| compound | space group | system | functional | remark | result |
|---|---|---|---|---|---|
| Q³ α-cristobalite SiO$_2$(101) surface (4.9 SiOH nm⁻²) | - | band of the bend of CH bonded to two C and Hf (the 2nd highest in wavenumber of 6 such; 2 modes per cell) at the reacting site after the step O-H* + HfCp2Cl2 → O-Hf(C5H5)2Cl* + HCl, 1.6 nm² supercell | PBEsol | such values missed their lab check in r2SCAN+rVV10; the product may have lower forms | harmonic band position averaged over modes with intensities as weights 1229 cm⁻¹ |
| pristine Ru(0001) slab | - | band of the symmetric Ru-N stretch of NH2 bonded to two Ru (one mode per cell) at the reacting site before the step NH2* → NH* + H* (earlier: NH2 is adsorbed alone), 1.0 nm² supercell | PBEsol | such values missed their lab check in r2SCAN+rVV10 | harmonic vibrational frequency 518 cm⁻¹ |
| hydroxylated m-HfO$_2$(001) (7.6 μ-OH per nm²) | - | band of the bend of OH bonded to two Hf (the 2nd highest in wavenumber of 3 such; 3 modes per cell) at the reacting site after the step O-H* + O-MoO2Cl* → (O)2MoO2* + HCl (earlier: MoO2Cl2 binds at O-H and loses Cl as HCl), 1.1 nm² supercell | r2SCAN+rVV10 | such values missed their lab check in r2SCAN+rVV10; the product may have lower forms | harmonic band position averaged over modes with intensities as weights 755 cm⁻¹; harmonic frequency with H replaced by D 552 cm⁻¹ |
| β-Si3N4(0001) with 6.0 NH2 and 6.0 NH per nm² | - | band of the Si-N stretch of NH bonded to Hf and Si (one mode per cell) at the reacting site after the step N-H* + Hf(NEtMe)4 → N-Hf(NEtMe)3* + HNEtMe, 1.5 nm² cell | PBEsol | such values missed their lab check in r2SCAN+rVV10; the product may have lower forms | harmonic vibrational frequency 867 cm⁻¹ |
| zincblende gallium(III) arsenide | F$\bar{4}$3m | N$_{As}$-Si$_{Ga}$ pair, charge -1, Cs symmetry, local vibrational mode: the highest of 5, shared by the defect's Si and N | HSE06 at r2SCAN's lattice | - | vibrational wavenumber in the harmonic approximation using a cell with 64 sites and a single k point 827 cm⁻¹ |
| Si(100)-2×1 saturated with one OH and one H per dimer (OH groups aligned on one side of the row) | - | band of the rock of CH3 bonded to C (mixed with the C-C stretch of CH3 bonded to C; N-C stretch of CH2 bonded to C and N; the 2nd highest in wavenumber of 3 such; one mode per cell) at the reacting site after the step O-H* + Hf(NEtMe)4 → O-Hf(NEtMe)3* + HNEtMe, 1.2 nm² supercell | r2SCAN+rVV10 | the product may have lower forms | harmonic vibrational frequency 903 cm⁻¹; harmonic frequency with H replaced by D 733 cm⁻¹ |